| Formula | Symmetry | Case | Functional | Result |
|---|---|---|---|---|
| monoclinic HfO2 | P21/c, no. 14 | V_{O}–Zr_{Hf}, charge -1, spin 1/2, on the O site with 4 Hf at a mean 2.20 Å, about C1 symmetry, nucleus: Hf with 6 O at 2.05 to 2.25 Å, 3.36 Å from the atom with the most spin | PBEsol on HSE06 geometries | net spin on the atom (in its Voronoi cell) 0.058 electrons |
| 4H-SiC | P63mc, no. 186 | Ti_{Si}–Si_{C}, 4H polytype, charge -1, spin 1/2, on the quasi-cubic site of C and the quasi-cubic site of Si, about Cs symmetry, nucleus: Si with 4 C at 1.83 to 1.90 Å, 3.23 Å from the atom with the most spin, mean of 2 alike | HSE06 hybrid DFT | net spin on the atom (in its Voronoi cell) 0.007 electrons; net s spin on the atom (in its PAW sphere) 0.003 electrons; net p spin on the atom (in its PAW sphere) 0.003 electrons; net d spin on the atom (in its PAW sphere) 0.001 electrons |
| monoclinic ZrO2 | P21/c | Sr on Zr's site next to Ta on Zr's site, charge -2, spin 1/2, about C1 symmetry, nucleus: Zr with 7 O at 1.99 to 2.32 Å, 3.92 Å from the atom with the most spin | r²SCAN on HSE06 geometries | net spin on the atom (in its Voronoi cell) 0.044 electrons |
| HfZrO4 | Pc, no. 7 | V_{Hf}–W_{Hf}, polar orthorhombic phase, Hf and Zr in alternate (001) planes, charge -3, spin 1/2, about C1 symmetry, nucleus: Zr with 7 O at 2.04 to 2.27 Å, 3.49 Å from the atom with the most spin | r²SCAN on HSE06 geometries | net spin on the atom (in its Voronoi cell) 0.005 electrons |